Within r²SCAN ΔSCF on r²SCAN+rVV10 geometries, a C atom (in C6H5CoO; bonded to H, 2 C and Co; one of 5 alike) of reacted CoCp(CO)2 (split into C6H5CoO (on Ru) and CO (on Ru)) on pristine ruthenium (0001) substrate (θ = 0.99 nm⁻²) (remark: not checked against measurements; other products may be lower) is found to have an initial-state part of the C 1s shift (relative to C bonded to H, 2 C and Co in gaseous CoCp(CO)2, after adding the adsorbate-free surface's work function) of 0.64 eV. A C atom (in C2H5Zn; bonded to 2 H, C and Zn) of the adsorbed product of the step N-H* + ZnEt2 → N-ZnEt* + C2H6 on NH-terminated TiN(111) (1 ML of NH on the sites of the next N layer) (θ = 1.08 nm⁻²) was studied in r²SCAN ΔSCF on r²SCAN+rVV10 geometries (remark: not checked against measurements; an idealized termination; the product may have lower forms), where its initial-state part of the C 1s shift (relative to C bonded to 2 H, C and Zn in gaseous ZnEt2, after adding the adsorbate-free surface's work function) equals -0.87 eV. Within r²SCAN ΔSCF on r²SCAN+rVV10 geometries, a C atom (in CHF; bonded to H and F, and to N of the surface) of reacted CHF3 (split into CHF (on N) and 2 × F (on Si)) on pristine β-Si3N4(0001) (θ = 0.67 nm⁻²) (remark: not checked against measurements; the surface is metastable, as it has a lower form; other products may be lower) is found to have an initial-state contribution to the C 1s core-level shift relative to C bonded to H and 3 F in gaseous CHF3 of -1.28 eV. A C atom (in C3H9Si; bonded to 3 H and Si; C-Si 1.89 Å; one of 2 alike) of reacted SiMe3(NHSiMe3) (split into C3H10NSi (on Ta) and C3H9Si (on Ta)) on bare cubic TaN(100), distorted (coverage 0.65 per nm²) was studied in r²SCAN ΔSCF on r²SCAN+rVV10 geometries (remark: not checked against measurements; the thin slab distorts; the surface is metastable, as it has a lower form; the slab is probably too thin, so it may be 0.4 eV off; other products may be lower), where its initial-state part of the C 1s shift (relative to C bonded to 3 H and Si in gaseous SiMe3(NHSiMe3), after adding the adsorbate-free surface's work function) equals -0.01 eV. A C atom (bonded to O, and to Hf of the surface) of intact adsorbed CO on pristine (-111) facet of m-HfO2 (θ = 0.76 nm⁻²) was studied in r²SCAN ΔSCF on r²SCAN+rVV10 geometries (remark: not checked against measurements), where its C 1s CLS in the initial-state approximation, relative to C bonded to O in isolated CO molecules equals 1.13 eV. Within r²SCAN ΔSCF on r²SCAN+rVV10 geometries, a C atom (bonded to H, 2 C and Co; one of 5 alike) of intact adsorbed CoCp(CO)2 on clean MgO(100) slab (θ = 0.71 nm⁻²) (remark: not checked against measurements) is found to have an initial-state part of the C 1s shift (relative to C bonded to H, 2 C and Co in gaseous CoCp(CO)2) of 0.47 eV. Within r²SCAN ΔSCF on r²SCAN+rVV10 geometries, a C atom (bonded to 2 H, N and C; C-N 1.46 Å, C-C 1.53 Å; one of 2 alike) of intact adsorbed Hf(NEt2)4 on pristine molybdenum (110) substrate (θ = 0.65 nm⁻²) (remark: not checked against measurements) is found to have an initial-state part of the C 1s shift (relative to C bonded to 2 H, N and C in gaseous Hf(NEt2)4, a mean over 8 such atoms, after adding the adsorbate-free surface's work function) of 1.40 eV. Within r²SCAN ΔSCF on r²SCAN+rVV10 geometries, a C atom (bonded to H and 2 C; one of 4 alike) of intact adsorbed ZrCp(NMe2)3 on clean Si-Co-Si trilayer-terminated CoSi2(111) (θ = 0.91 nm⁻²) (remark: not checked against measurements; partly dissociated, with a bond stretched by over 18%) is found to have an initial-state part of the C 1s shift (relative to C bonded to H, 2 C and Zr in gaseous ZrCp(NMe2)3, after adding the adsorbate-free surface's work function) of 0.59 eV. Within r²SCAN ΔSCF on r²SCAN+rVV10 geometries, a C atom (bonded to 2 H, and to Si and Ge of the surface) of intact adsorbed CH2 on hydrogen-passivated Si0.5Ge0.5(100)-2×1 surface (one H on each dimer atom) (θ = 0.82 nm⁻²) (remark: not checked against measurements; one random arrangement of the alloy; partly dissociated, with a bond stretched by over 18%; at best metastable, as a reacted form is lower; a bond of the surface opens) is found to have an initial-state C 1s chemical shift referenced to C bonded to 4 H atoms in the free CH4 molecule of 1.08 eV and a C 1s core-level shift minus its initial-state part, relative to C bonded to 4 H in gas-phase CH4 of -3.56 eV. Within PBEsol ΔSCF on HSE06 geometries, a C atom (bonded to 1 C at 1.50 Å and 3 Si at 1.92 to 1.98 Å; bonded to the added C; 1.4 Å into the 4H-SiC from the interface) at C on Si's site (charge +1; spin moment 1 μB; 2.3 Å into the 4H-SiC from the interface) in a stack of SiO2 on 4H-SiC(1-100) (remark: atoms' shifts narrowly missed their lab check; one small model of the interface) is found to have a C 1s core-level shift in the initial-state approximation, with respect to the same atom in the absence of the defect of 1.53 eV and a final-state contribution to the C 1s core-level shift relative to the same atom without the defect of -0.24 eV.